First-principles data

Crystal  System  Functional  Remark  Mean Ca–X distance (X = bonded atom) [Å]  Shortest Ca–X bond (X = any bonded atom) [Å]  Effective coordination number (ECN) of calcium  Δr_max(Ca) from the ideal site [Å]  Mean Be–X distance (X = bonded atom) [Å]  Shortest Be–X bond (X = any bonded atom) [Å]
rocksalt CaO with 1 Ca replaced by Be in a supercell of 16 formula units  stress-free, space group R3m  r2SCAN+rVV10  not checked against measurements  2.376  2.220  5.8  0.14  1.624  1.624